{"compound": "electron-impact cracking of C2F3I gas to CF2CI⁺ + F + 2e⁻", "system": "parent molecule: trifluoroiodoethylene", "method": "CCSD(T)//ωB97X-D3(BJ)", "thermodynamic threshold (T = 0 K) [eV]": 13.67}
{"compound": "gas-phase electron-impact dissociative ionization SiF(NH3) + e⁻ → NH3⁺ + SiF + 2e⁻", "method": "CCSD(T)//ωB97X-D3(BJ)", "remark": "not checked against measurements", "thermodynamic threshold (T = 0 K) [eV]": 10.86}
{"compound": "the gas-phase ion-pair formation e⁻ + IrCl(CO)2 → Ir(CO)2⁺ + Cl⁻ + e⁻", "method": "ωB97M-V//ωB97X-D3(BJ)", "remark": "not checked against measurements; a ground state's spin is unsure", "thermodynamic threshold (T = 0 K) [eV]": 8.68}
{"compound": "the gas-phase ion-pair formation e⁻ + SiMe3(NH2) → SiMe2(NH2)⁺ + CH3⁻ + e⁻", "method": "CCSD(T)//ωB97X-D3(BJ)", "remark": "not checked against measurements", "thermodynamic threshold (T = 0 K) [eV]": 9.55}